DFT results

- H-terminated Si(001)-(2×1) apart from the reaction site, with one C atom in the nearest equivalent top-layer site not bonded to the reaction site, reaction B2H6(g) → BH3* + BH3(g) (dissociative adsorption) at the two atoms of one dimer (bare Si and bare Si), surface supercell of 2.36 nm²: r2SCAN+rVV10 (remark: not checked against measurements) ΔE_ads before reaction (negative if bound) -0.26 eV, E(separated products) − E(separated reactants) -0.17 eV
- clean (-111)-oriented slab of monoclinic HfO2, etch step CHF3(g) → CF2 (near the surface, with no covalent bond to it) + F (on 1 Hf) + H (on 1 O) (CHF3 breaking its C-F bond), cell area 1.31 nm²: rev-vdW-DF2//r2SCAN+rVV10 (remark: not checked against measurements) adsorption energy of the reactant in the initial state, negative when bound -0.55 eV, reaction energy ΔEr from the isolated reactants to the product 0.35 eV
- bare beta-Ga2O3(010), ligand transfer O* + NbF5 → O-NbF4* + F*, which hands F to a top Ga atom (originally bonded to 3 O), cell area 1.37 nm²: RPBE//r2SCAN+rVV10 (remark: not checked against measurements; a ligand has nearly transferred in the adsorbed state; the surface is metastable, as it has a lower form) adsorption energy of the reactant in the initial state, negative when bound -1.50 eV
- Cl-covered Si(001)-2×1, strained by +1.5% in its plane, reaction GeH4(g) + Cl* → H* + GeH3Cl(g) (exchange with a surface group; the two bonds swap partners) at a surface Si atom, surface supercell of 2.44 nm²: rev-vdW-DF2//r2SCAN+rVV10 (remark: not checked against measurements) ΔE_ads before reaction (negative if bound) -0.13 eV, E(separated products) − E(separated reactants) 0.26 eV, E_rxn with the gaseous product still adsorbed, relative to the separated reactants 0.19 eV, desorption energy E_des (gaseous product) 0.07 eV
- amorphous SiO2 with 4.1 OH per nm², etch step (*O)SiF3 + HBr(g) → *OH + SiBrF3(g) (HBr breaking the last Si-O back bond; once the site has reacted with 2 HF), at the Si that starts bonded to F at 1.56, F at 1.57, F at 1.57 and O at 1.60 Å, whose 1.60 Å bond breaks, 1.45 nm² cell: r2SCAN+rVV10 (remark: not checked against measurements; one patch of a glass that a learned potential made; one site of one small amorphous model; the surface is metastable, as it has a lower form) energy of adsorption before reaction (negative = favourable) -0.39 eV, net energy change from isolated reactants to isolated products 0.61 eV, ΔE_rxn (separated reactants → separated products, best site found) 0.44 eV, energy of reaction from infinitely separated reactants to surface-bound products prior to desorption 0.18 eV
- H-terminated Si0.75Ge0.25(001)-(2×1), pseudomorphically strained to Si (−1.0%), reaction SiH4(g) + H* → SiH3* + H2(g) (exchange with a surface group; the molecule's Si atom gives one of its own H atoms to the leaving group, and takes the surface's) at a surface Si atom, surface supercell of 2.36 nm²: ωB97M-V//r2SCAN+rVV10 with a CCSD(T) cluster correction (remark: not checked against measurements; one random arrangement of the alloy) ΔE_ads before reaction (negative if bound) -0.26 eV, E(separated products) − E(separated reactants) -0.14 eV, E_rxn with the gaseous product still adsorbed, relative to the separated reactants -0.18 eV, desorption energy E_des (gaseous product) 0.03 eV
- β-Si3N4(0001) with 6.0 NH2 and 6.0 NH per nm², reaction N-Hf(NH2)(NMe2)2* + NH3 → N-Hf(NH2)2(NMe2)* + HNMe2 (co-reactant's ligand exchange; following N-H* + Hf(NMe2)4 → N-Hf(NMe2)3* + HNMe2 and then N-Hf(NMe2)3* + NH3 → N-Hf(NH2)(NMe2)2* + HNMe2; the grafted Hf is bonded to one NH and one NH2 of the surface), 1.50 nm² cell: HSE06-D3(BJ)//r2SCAN+rVV10 (remark: not checked against measurements) ΔE_ads before reaction (negative if bound) -0.60 eV, E(separated products) − E(separated reactants) 0.24 eV, reaction energy from separated reactants to separated products, best site found 0.17 eV, E_rxn with the gaseous product still adsorbed, relative to the separated reactants -0.18 eV, desorption energy E_des (gaseous product) 0.43 eV
- H/Si(110) surface, H-covered everywhere but the reaction site, reaction Si2H6(g) → Si2H5* + H* (dissociative adsorption; Si2H5 goes to the Ge atom and H to the Si atom) at two bonded surface atoms (bare Si and bare Ge), surface supercell of 1.25 nm²: r2SCAN+rVV10 (remark: not checked against measurements) ΔE_ads before reaction (negative if bound) -0.47 eV, overall reaction energy, from the separated reactants to the product -2.14 eV
- bare Ge(001)-2×1 surface, reaction SiH2Cl2(g) → SiHCl2* + H* (dissociative adsorption) at neighbouring atoms of two dimers in one row (bare Ge and bare Ge), surface supercell of 2.56 nm²: RPBE//r2SCAN+rVV10 (remark: not checked against measurements) ΔE_ads before reaction (negative if bound) 0.39 eV, overall reaction energy, from the separated reactants to the product -0.55 eV
- unpassivated Pd(111) surface, reaction MoO2Cl2 → MoO2Cl* + Cl* (dissociative adsorption), surface supercell of 1.05 nm²: rev-vdW-DF2//r2SCAN+rVV10 (remark: not checked against measurements; its electronic state is in doubt) ΔE_ads before reaction (negative if bound) -1.22 eV, overall reaction energy, from the separated reactants to the product -1.63 eV, best-site reaction energy, separated reactants to product (best of the sites found) -1.76 eV
- clean anatase TiO2(101), ligand transfer O* + Hhfac → O-H* + hfac*, which hands hfac to a top Ti atom (originally bonded to 5 O), cell area 1.55 nm²: RPBE//r2SCAN+rVV10 (remark: not checked against measurements) adsorption energy of the reactant in the initial state, negative when bound 0.46 eV, reaction energy ΔEr from the isolated reactants to the product 0.57 eV, reaction energy (from the separated reactants to the product, in the surface's lowest form found) 0.14 eV
- hydroxylated alpha-Al2O3 (0001) surface with 15.3 bridging OH groups per square nanometre, reaction O-SiMe3* + ZnEt2 → O-ZnEt* + SiMe3Et (inhibitor's displacement; following O-H* + SiMe3(NMe2) → O-SiMe3* + HNMe2; the grafted Si is bonded to one O of the surface), surface supercell of 1.37 nm²: r2SCAN+rVV10 (remark: not checked against measurements) ΔE_ads before reaction (negative if bound) -0.83 eV, E(separated products) − E(separated reactants) -0.12 eV, reaction energy from separated reactants to separated products, best site found -0.40 eV, E_rxn with the gaseous product still adsorbed, relative to the separated reactants -0.67 eV, desorption energy E_des (gaseous product) 0.55 eV